Simulation summary

Within r2SCAN, a neutral W vacancy in KErW2O8 (space group C2/c) (W-rich) is found to have a net magnetic moment change without the 4f contribution of 0.0 Bohr magnetons.